First-principles data

Formula, Case, Method, Remark, Result
reaction Ir(cyclo[CCH2CH2CHCHCH2CH2CH])(MeCp)* → Ir(MeCp)* + cyclo[CCH2CH2CHCHCH2CH2CH]* on Ir(111) precovered with 3.7 N per nm², A = 1.61 nm², RPBE//rev-vdW-DF2, "an adsorbate's ring lies on the surface, and has nearly left its metal; DFT didn't follow the whole path", activation energy from the adsorbed reactant 1.80 eV
HCHO* dissociation to HCO* + H* on O/Mo(110) with 10.7 O atoms/nm², A = 1.12 nm², optB88-vdW//rev-vdW-DF2, the same calculation in rev-vdW-DF2 missed its lab check on clean surfaces' barriers; the layer has a lower arrangement that the search missed, "activation energy from the adsorbed reactant 0.87 eV; transition-state destabilisation relative to the clean surface, both energies referenced to the gas (positive = less stable) 0.84 eV"